amorphous SiO₂ with 4.1 OH groups/nm², Ga atom (in CH3Ga; bonded to C, and to 2 O of the surface) of the adsorbed product of the step O-H* + O-GaMe2* → (O)2GaMe* + CH4 (earlier: GaMe3 binds at O-H and loses Me as CH4), 0.69 nm⁻² coverage by r²SCAN ΔSCF on r²SCAN+rVV10 geometries (remark: not checked against measurements; one small patch, and a learned potential made the glass; the surface is metastable, as it has a lower form; the product may have lower forms) → chemical shift of the Ga 2p3/2 binding energy referenced to Ga bonded to 3 C in trimethylgallium (TMG) vapor 1.10 eV, initial-state part of the Ga 2p3/2 shift (relative to Ga bonded to 3 C in gaseous GaMe3) 1.40 eV, final-state (screening) part of the Ga 2p3/2 shift (relative to Ga bonded to 3 C in gaseous GaMe3) -0.30 eV
bare non-crystalline InGaZnO₄, surface Ga atom (bonded to 3 O, and to Cl of the adsorbate; 1.9 Å below the adsorbate-free surface's top heavy atom) beside reacted BCl3 (split into BCl2 (on O and Zn) and Cl (on Ga)), 0.86 nm⁻² coverage by r²SCAN ΔSCF on r²SCAN+rVV10 geometries (remark: its lab check passed, but had no case like this; one small patch, and a learned potential made the glass; other products may be lower) → Ga 2p3/2 binding energy shift relative to the substrate peak 0.31 eV, initial-state contribution to the substrate-referenced gallium 2p3/2 binding-energy shift 0.15 eV, relaxation contribution to the Ga 2p3/2 chemical shift with respect to the substrate peak 0.16 eV
clean (110) surface of InP, Ga atom (in C2H6Ga; bonded to 2 C, and to P of the surface) of reacted GaMe3 (split into C2H6Ga (on P) and CH3 (on In)), 0.68 nm⁻² coverage by HSE06 ΔSCF on r²SCAN+rVV10 geometries (remark: not checked against measurements; other products may be lower) → chemical shift of the Ga 2p3/2 binding energy referenced to Ga bonded to 3 C in trimethylgallium (TMG) vapor -0.72 eV
clean (110) surface of GaAs, surface Ga atom (bonded to 3 As, and to N of the adsorbate; 0.1 Å below the adsorbate-free surface's top heavy atom) beside the adsorbed product of the step SiMe3(NMe2) → SiMe3* + NMe2*, 0.74 nm⁻² coverage by HSE06 ΔSCF on r²SCAN+rVV10 geometries (remark: its lab check passed, but had no case like this; the product may have lower forms) → Ga 2p3/2 binding energy shift relative to the substrate peak -0.33 eV
bare monoclinic HfO2(-111), Ga atom (bonded to 3 C, and to O of the surface) of intact adsorbed GaEt3, coverage 0.76 per nm² by PBEsol ΔSCF on r²SCAN+rVV10 geometries (remark: not checked against measurements) → core-level Ga 2p3/2 binding-energy shift (relative to Ga bonded to 3 C in gaseous GaEt3) -1.68 eV
(010)-oriented β-Ga₂O₃ with a hydroxylated surface (terminal OH: 5.8 × 10¹⁴ cm⁻², bridging OH: 5.8 × 10¹⁴ cm⁻²), surface Ga atom (bonded to 4 O; 3.4 Å below the surface's top heavy atom; one of 4 alike) by HSE06 ΔSCF on r²SCAN+rVV10 geometries (remark: its lab check passed, but had no case like this) → Ga 2p3/2 binding energy shift relative to the substrate peak 0.18 eV
GaN(10-10), with one F on each top Ga and one H on each top N, surface Ga atom (bonded to F and 3 N; 1.6 Å below the surface's top heavy atom; one of 6 alike) by PBEsol ΔSCF on r²SCAN+rVV10 geometries (remark: its lab check passed, but had no case like this) → Ga 2p3/2 binding energy shift relative to the substrate peak 0.23 eV
bare Mo(110), Ga atom (bonded to 3 C, and to 3 Mo of the surface) of intact adsorbed GaEt3, coverage 0.89 per nm² by RPBE ΔSCF on r²SCAN+rVV10 geometries (remark: not checked against measurements; at best metastable, as a reacted form is lower) → core-level Ga 2p3/2 binding-energy shift (relative to Ga bonded to 3 C in gaseous GaEt3, after adding the adsorbate-free surface's work function) -2.17 eV
clean (110) surface of RuAl, Ga atom (in C2H5Ga; bonded to C, and to 2 Ru and 2 Al of the surface) of reacted GaEt3 (split into C2H5Ga (on Al and Ru) and 2 × C2H5 (on Ru)), 1.00 nm⁻² coverage by r²SCAN ΔSCF on r²SCAN+rVV10 geometries (remark: not checked against measurements; other products may be lower) → core-level Ga 2p3/2 binding-energy shift (relative to Ga bonded to 3 C in gaseous GaEt3, after adding the adsorbate-free surface's work function) -2.05 eV, initial-state part of the Ga 2p3/2 shift (relative to Ga bonded to 3 C in gaseous GaEt3, after adding the adsorbate-free surface's work function) 1.09 eV, final-state (screening) part of the Ga 2p3/2 shift (relative to Ga bonded to 3 C in gaseous GaEt3, after adding the adsorbate-free surface's work function) -3.14 eV
hydroxylated (0001) surface of wurtzite ZnO with 5.6 bridging OH groups per nm², Ga atom (in C4H10Ga; bonded to 2 C, and to 2 O of the surface) of the adsorbed product of the step O-H* + GaEt3 → O-GaEt2* + C2H6, 0.92 nm⁻² coverage by r²SCAN ΔSCF on r²SCAN+rVV10 geometries (remark: not checked against measurements; the slab has an unscreened polarization field; the product may have lower forms) → core-level Ga 2p3/2 binding-energy shift (relative to Ga bonded to 3 C in gaseous GaEt3) -3.16 eV, initial-state part of the Ga 2p3/2 shift (relative to Ga bonded to 3 C in gaseous GaEt3) -2.19 eV, final-state (screening) part of the Ga 2p3/2 shift (relative to Ga bonded to 3 C in gaseous GaEt3) -0.97 eV
clean (100) surface of MgO, Ga atom (bonded to 3 C, and to O of the surface) of intact adsorbed GaMe3, 0.71 nm⁻² coverage by r²SCAN ΔSCF on r²SCAN+rVV10 geometries (remark: not checked against measurements) → chemical shift of the Ga 2p3/2 binding energy referenced to Ga bonded to 3 C in trimethylgallium (TMG) vapor -2.22 eV, initial-state part of the Ga 2p3/2 shift (relative to Ga bonded to 3 C in gaseous GaMe3) -1.08 eV, final-state (screening) part of the Ga 2p3/2 shift (relative to Ga bonded to 3 C in gaseous GaMe3) -1.14 eV